First-principles data

## pristine amorphous Al2O3 surface, one impact of a neutral 25 eV Ar atom, normal incidence, impact line 0.83 Å from an O atom 1.5 Å below the top and 1.21 Å from an Al atom 1.9 Å below the top, slab at 0 K, at peak force on the projectile
r2SCAN molecular dynamics results
remark: one trajectory, not a mean; a learned potential made the glass
force acting on the projectile: 21.1 eV/Å
projectile–O nearest-neighbor distance: 1.74 angstrom
instantaneous penetration depth of the projectile from the topmost host atom (negative above it): 0.29 angstrom
kinetic energy carried by the projectile: 12.68 eV